Computed values

| Crystal | Space group | System | Functional | Electronic DOS in a window of about ±0.4 eV centered on the Fermi energy [states/eV per atom] |
|---|---|---|---|---|
| Ca2IrPd3Ga4 | C222 | Sn substituting for Ga (site 1 of 3), 1 in 12 | TM | 0.437 |